intermetallic W₃Ta₇ (No. 12) was studied in PET-MAD-S 1.6 (machine-learned potential), where its VRH shear modulus G equals 46.15 GPa, its VRH Young's modulus equals 126.5 GPa, its Poisson's ratio from the Hill-averaged bulk and shear moduli equals 0.370, its aggregate compressional wave velocity VP equals 3.586 km/s, its transverse elastic wave velocity in the polycrystal equals 1.627 km/s and its Debye temperature ΘD from the average sound velocity equals 211.1 K.
Within rev-vdW-DF2, ZnHg₂S₂Se (No. 5) is found to have a reciprocal of the direction-averaged inverse hole effective mass of 0.719 mₑ.
Cs3NaSe4 (Immm) was studied in B1WC, where its theoretical direct band gap equals 2.083 eV.
the lithium silver lead sulfide LiAgPb₂S₃ (No. 8) (using the NaLiPb₂S₃ cell parameters) was studied in hybrid DFT (HSE06), where its theoretical direct band gap equals 2.085 eV and its reciprocal of the direction-averaged inverse hole effective mass equals 0.881 mₑ.
Within DFT-PBEsol, VBSbO (No. 129) is found to have a density of electronic states g(E) within roughly 0.2 eV on either side of the Fermi level of 0.574 states/eV per atom, a degree of spin polarisation around EF of 48.77 % and a maximum local spin moment of 2.168 μ_B.
Within hybrid DFT (HSE06), InTlF6 (R-3) is found to have a theoretical Eg of 4.66 eV.
Within TM, calcium squarate (No. 141) (+1.6% strain along the [100] axis, no transverse cell relaxation) (remark: doubtful) is found to have a reciprocal of the direction-averaged inverse hole effective mass of 3.180 mₑ.
the magnesium zinc oxide MgZn₅O₆ (No. 21) (+0.8% isotropic strain within the (010) plane) was studied in HSE06+D3(BJ), where its theoretical Eg equals 2.76 eV.
Within r²SCAN50, C₂₄H₂₀Si (No. 114) (+0.5% isotropic strain within the (110) plane) is found to have a theoretical Eg of 7.53 eV.
the hafnium titanium silicide HfTi₂Si₃ (No. 5) was studied in DFT (r2SCAN), where its E_f equals -0.80 eV per atom.
Within DFT (r2SCAN), the hafnium niobium molybdenum carbide HfNb₂MoC₄ (No. 12) (ε_[001] = +1.5%, uniaxial) is found to have a V/N of 11.4 Å³/atom.
Experimentally, CuGaS2 (I-42d) has a band gap of 2.38 eV (chalcopyrite, 298 K). chalcopyrite copper thiogallate was studied in GW (G0W0@r²SCAN), where its theoretical Eg equals 1.68 eV.
Within rev-vdW-DF2, carbon diselenide (No. 60) is found to have a theoretical direct band gap of 1.951 eV.
Within r²SCAN-L, La4NiPdN4 (Cmmm) is found to have a density of electronic states g(E) within roughly 0.2 eV on either side of the Fermi level of 0.168 states/eV per atom.
Within DFT-PBEsol, Zr4GeCdC2 (P-6m2) is found to have a V/N of 17.0 Å³/atom.
the scandium manganese bromide ScMnBr₅ (No. 15) was studied in DFT-PBEsol, where its average of the 2 shortest interatomic distances from the Br site equals 2.565 Å.